Calculations on the neutral V_{S} defect in hexagonal SZn (supercell size: 36 atoms, chemical potential limit: Zn-rich) with SevenNet-l3i5 (machine-learned potential) yield an E_form of 2.4 eV.

Calculations on a neutral Si-on-Ge antisite in Ge3Si3N8 (P-6) (28-atom cell, from the pure elements) with rVV10 (remark: doubtful: it includes the strain energy of another functional's geometry) yield an E_form of -2.6 eV.

With PBEsol, we obtain for the neutral Se_{Cu} defect in stannite-type CdCu2Se4Sn (32-site supercell, all Δμ = 0 relative to the elemental phases) an E_form of 1.5 eV.

With PBE, we obtain for a neutral Ge vacancy (site 3 of 4) in Ge6TeSe5 (Cm) (36-atom cell, from the pure elements) (remark: doubtful: it includes the strain energy of another functional's geometry) an E_form of 0.3 eV.

With LDA, we obtain for the neutral P_{Al} defect (next to 1 As and 3 P) in ordered AlP0.5As0.5 (R3m, no. 160) (28-site supercell, all Δμ = 0 relative to the elemental phases) (remark: doubtful: it includes the strain energy of another functional's geometry) an E_form of 2.9 eV.

With r2SCAN, we obtain for the neutral Si_{Ge} defect in GeSiW (C2/m, no. 12) (36-site supercell, all Δμ = 0 relative to the elemental phases) an E_form of -0.6 eV.

Calculations on a neutral Ga interstitial in ScGa3O6 (P-3m1) (30-atom cell, from the pure elements) with PBE yield an E_form of 3.8 eV.

Calculations on a neutral S vacancy (site 1 of 6) in Cd5HgS6 (P3m1) (36-atom cell, from the pure elements) with PET-OMat-S (machine-learned potential) yield an E_form of 2.8 eV.

Calculations on the neutral F_{i} defect in ordered Si2.5Ge0.5N4 (Pm, no. 6) (28-site supercell, all Δμ = 0 relative to the elemental phases) with PBEsol (remark: doubtful: the cell isn't fully relaxed) yield an E_form of -0.3 eV.

Calculations on a neutral Ge vacancy in CaAl2CGe (P3m1) (30-atom cell, from the pure elements) with PBEsol (remark: doubtful: it includes the strain energy of another functional's geometry) yield an E_form of 1.3 eV.

With PW91, we obtain for a neutral Al vacancy (next to 6 Al, 2 Cu and 4 Mo) in Mo2CuAl5 (P4/mmm) (32-atom cell, from the pure elements) (remark: doubtful: it includes the strain energy of another functional's geometry) an E_form of 2.8 eV.

Calculations on the neutral Ge_{Ti} defect (site 2 of 2) in GeO8Ti2Zr (Pm, no. 6) (24-site supercell, all Δμ = 0 relative to the elemental phases) with r2SCAN yield an E_form of 4.8 eV.

Calculations on a neutral Mg vacancy (site 6 of 7) in Mg14SiBi (Amm2) (32-atom cell, from the pure elements) with r2SCAN (remark: doubtful: it includes the strain energy of another functional's geometry) yield an E_form of 0.3 eV.

With PBEsol, we obtain for the neutral Cu_{i} defect in niningerite (MgS) (supercell size: 32 atoms, chemical potential limit: Mg-rich) (remark: doubtful) an E_form of 3.1 eV.

With PET-OMat-S (machine-learned potential), we obtain for the neutral Mg_{i} defect in ordered Mg0.25Zn0.75O (P3m1, no. 156) (32-site supercell, all Δμ = 0 relative to the elemental phases) (remark: doubtful: the cell, or its vacuum, may be too small for this result) an E_form of 1.9 eV.

Calculations on the neutral O_{i} defect in Au2O4Sr (I41/a, no. 88) (28-site supercell, all Δμ = 0 relative to the elemental phases) with optB88-vdW (remark: doubtful: it includes the strain energy of another functional's geometry) yield an E_form of 1.6 eV.

Calculations on the neutral S_{i} defect in GeRuS (Pmn21, no. 31) (24-site supercell, all Δμ = 0 relative to the elemental phases) with PBE yield an E_form of 3.9 eV.

Calculations on the neutral F_{i} defect in ordered MgTe0.5S0.5 (P-4m2, no. 115) (32-site supercell, all Δμ = 0 relative to the elemental phases) with PBE yield an E_form of -3.5 eV.

Calculations on the neutral Cu_{i} defect in GeHfO8TiZr (C2, no. 5) (24-site supercell, all Δμ = 0 relative to the elemental phases) with r2SCAN yield an E_form of 4.8 eV.

With PBEsol, we obtain for a neutral Al vacancy (site 2 of 3) in InAl5N6 (R3) (24-atom cell, from the pure elements) an E_form of 9.5 eV.

With MACE-MPA-0 (machine-learned potential), we obtain for the neutral Cd_{Sn} defect in CdMgO6SiSn (R3, no. 146) (70-site supercell, all Δμ = 0 relative to the elemental phases) an E_form of 3.6 eV.

Calculations on the neutral V_{Se} defect in β-AuSe (C2/m, no. 12) (supercell size: 36 atoms, chemical potential limit: Se-rich) with r²SCAN+D3(BJ) (remark: doubtful: it includes the strain energy of another functional's geometry) yield an E_form of 1.7 eV.

Calculations on the neutral V_{Sn} defect (site 3 of 3) in Hf2N8Sn3Zr (P1, no. 1) (28-site supercell, all Δμ = 0 relative to the elemental phases) with r2SCAN (remark: doubtful: it includes the strain energy of another functional's geometry) yield an E_form of 8.0 eV.

Calculations on the neutral V_{Sb} defect (site 1 of 2) in AsGa3Sb2 (P3m1, no. 156) (24-site supercell, all Δμ = 0 relative to the elemental phases) with PET-OMat-S (machine-learned potential) yield an E_form of 2.4 eV.

Calculations on a neutral Al vacancy in AlInO3 (R3c) (40-atom cell, from the pure elements) with LDA yield an E_form of 13.1 eV.

With PBE, we obtain for the neutral Bi_{Ni} defect (next to 3 Au, 3 Bi, 2 In and 3 Ni) in AuBiInNi2 (P3m1, no. 156) (30-site supercell, all Δμ = 0 relative to the elemental phases) (remark: doubtful: it includes the strain energy of another functional's geometry) an E_form of 3.3 eV.

Calculations on the neutral V_{Sc} defect in Al2N5Sc2Y (C2/m, no. 12) (30-site supercell, all Δμ = 0 relative to the elemental phases) with PET-OMat-S (machine-learned potential) yield an E_form of 8.4 eV.

With r2SCAN, we obtain for a neutral Ir vacancy in IrPt (R-3m) (32-atom cell, Ir-rich) (remark: doubtful) an E_form of 1.2 eV.

With r²SCAN+rVV10, we obtain for the neutral V_{O} defect (next to 2 La and 2 Y) in LaLuO6Y2 (Pm, no. 6) (30-site supercell, all Δμ = 0 relative to the elemental phases) (remark: doubtful: it includes the strain energy of another functional's geometry) an E_form of 7.0 eV.

With PBE, we obtain for the neutral V_{W} defect (site 1 of 2) in ordered W0.75Mo0.25Si2 (Cmmm, no. 65) (36-site supercell, all Δμ = 0 relative to the elemental phases) an E_form of 3.1 eV.

Calculations on the neutral Se_{i} defect in ordered WS0.25Se1.75 (P3m1, no. 156) (36-site supercell, all Δμ = 0 relative to the elemental phases) with PBE+D3(BJ) (remark: doubtful) yield an E_form of 2.5 eV.

Calculations on the neutral P_{As} defect (site 2 of 2) in AsGa3P2 (Cm, no. 8) (36-site supercell, all Δμ = 0 relative to the elemental phases) with r2SCAN yield an E_form of -0.1 eV.